DFT results

We ran DFT (r2SCAN) on Sc$_6$MoBi$_2$ intermetallic (P$\bar{6}$2m) and found that its average QTAIM atomic volume of Sc is 14.0 Å^3, its average QTAIM atomic volume of Mo is 45.6 Å^3 and its average QTAIM atomic volume of Bi is 41.8 Å^3.
When CaY$_5$In$_6$ intermetallic (Immm) is calculated with DFT (r2SCAN), the average QTAIM atomic volume of Ca is 14.9 Å^3, the average QTAIM atomic volume of Y is 18.7 Å^3 and the average QTAIM atomic volume of In is 35.3 Å^3.
When La$_4$CuN$_2$ (lanthanum copper nitride) (Cmcm) is calculated with DFT (r2SCAN), the average QTAIM atomic volume of La is 24.6 Å^3, the average QTAIM atomic volume of Cu is 29.5 Å^3 and the average QTAIM atomic volume of N is 16.8 Å^3.
We ran DFT (r2SCAN) on Mn3As2 (C2/m) and found that its average QTAIM atomic volume of Mn is 12.7 Å^3 and its average QTAIM atomic volume of As is 23.7 Å^3.
When Sr3LaSb3 (Cc) is calculated with r²SCAN+rVV10, the average QTAIM atomic volume of Sr is 21.2 Å^3, the average QTAIM atomic volume of La is 25.7 Å^3 and the average QTAIM atomic volume of Sb is 50.8 Å^3.
When C$_4$H$_{10}$NO$_5$P (P$\bar{1}$) is calculated with r²SCAN+rVV10, the average QTAIM atomic volume of C is 7.8 Å^3, the average QTAIM atomic volume of H is 5.6 Å^3, the average QTAIM atomic volume of P is 3.0 Å^3, the average QTAIM atomic volume of O is 15.3 Å^3 and the average QTAIM atomic volume of N is 14.5 Å^3.
We ran DFT (r2SCAN) on K3Li2Ba3Al4O2(BO3)6F (P-62c) and found that its average QTAIM atomic volume of K is 20.8 Å^3, its average QTAIM atomic volume of Li is 2.9 Å^3, its average QTAIM atomic volume of Ba is 24.7 Å^3, its average QTAIM atomic volume of Al is 3.5 Å^3, its average QTAIM atomic volume of B is 1.7 Å^3 and its average QTAIM atomic volume of O is 18.0 Å^3.
We ran DFT (r2SCAN) on tetragonal Na₂TaPN₄ (I-4, tetragonal) and found that its average QTAIM atomic volume of Na is 9.2 Å^3, its average QTAIM atomic volume of Ta is 12.3 Å^3, its average QTAIM atomic volume of P is 3.6 Å^3 and its average QTAIM atomic volume of N is 18.4 Å^3.
We ran DFT (r2SCAN) on Ba$_4$CeZr$_3$O$_{12}$ (barium cerium zirconium oxide) (Im$\bar{3}$m) and found that its average QTAIM atomic volume of Ba is 23.4 Å^3, its average QTAIM atomic volume of Ce is 14.5 Å^3, its average QTAIM atomic volume of Zr is 10.0 Å^3 and its average QTAIM atomic volume of O is 14.4 Å^3.
We ran r²SCAN+rVV10 on Ba$_3$Sn$_2$Bi$_3$ intermetallic (C2/m) and found that its average QTAIM atomic volume of Ba is 30.0 Å^3, its average QTAIM atomic volume of Sn is 37.7 Å^3 and its average QTAIM atomic volume of Bi is 44.8 Å^3.
We ran DFT (r2SCAN) on Hf2Pd9Ag (P4/mmm) and found that its average QTAIM atomic volume of Hf is 12.3 Å^3, its average QTAIM atomic volume of Pd is 16.5 Å^3 and its average QTAIM atomic volume of Ag is 15.6 Å^3.
We ran DFT (r2SCAN) on La$_6$Pd$_2$O (lanthanum palladium oxide) (P2$_1$/c) and found that its average QTAIM atomic volume of La is 30.0 Å^3, its average QTAIM atomic volume of Pd is 32.3 Å^3 and its average QTAIM atomic volume of O is 13.7 Å^3.